Computed values

Zr₃Sb₄ (I4/mmm) was studied in PBEsol, where its bulk modulus B0 equals 85 GPa.
Within PBEsol, Ga₃RhIr₂Mg₃ (P6̄2m) is found to have a bulk modulus B0 of 135 GPa.
Within SevenNet-0 (machine-learned potential), Ga₅VTi₄ (P4/mmm) is found to have a bulk modulus B0 of 135 GPa.
Within MACE-MPA-0 (machine-learned potential), RhYPO (P4/nmm) is found to have a bulk modulus B0 of 115 GPa.
Within PET-OMAD-S+D3(BJ) (machine-learned potential), SnHgAgLiS₃Te (P1) is found to have a bulk modulus B0 of 44 GPa.
Within MACE-MPA-0 (machine-learned potential), Ga₅FeRu₄ (P4/mmm) is found to have a bulk modulus B0 of 155 GPa.
Within PET-OMAD-S+D3(BJ) (machine-learned potential), NbTaRb₆Se₆Te₂ (Cm) is found to have a bulk modulus B0 of 19 GPa.
Within PET-OMat-S (machine-learned potential), Cu₁₂Nb₂Ti (I4/m) is found to have a bulk modulus B0 of 143 GPa.